DFT results

With LDA, we obtain for the ordered Mg0.25Cd0.25Zn0.5Te (11-20) surface (R3m) (8.8 Å film) (remark: doubtful: it includes the strain energy of another functional's geometry) a surface energy of 0.42 J/m².

With HSE06, we obtain for the (100) surface of PtZn3 (I4/mmm) (7.5 Å film) (remark: doubtful: it includes the strain energy of another functional's geometry) a surface energy of 1.38 J/m².

With r²SCAN, we obtain for the InNa5S4 (100) surface (P21/m) (13.4 Å film) a surface energy of 0.44 J/m².

Calculations on the Cs2TeCl4Br2 (100) surface (I4/mmm) (11.3 Å film) with r²SCAN yield a surface energy of 0.11 J/m².

With HSE06, we obtain for the SnCuRhMg (110) surface (F-43m) (8.9 Å film) (remark: doubtful: it includes the strain energy of another functional's geometry) a surface energy of 0.98 J/m².

Calculations on the Ni3Co (100) surface (Imm2) (4.9 Å film) with r²SCAN yield a surface energy of 2.50 J/m².

Calculations on the Zr2HfCa3N6 (100) surface (C2/m) (14.1 Å film) with HSE06 yield a surface energy of 1.00 J/m².

With HISS, we obtain for the Ga2AgPd2Sc (11-20) surface (P-3m1) (8.8 Å film) (remark: doubtful: it includes the strain energy of another functional's geometry) a surface energy of 1.34 J/m².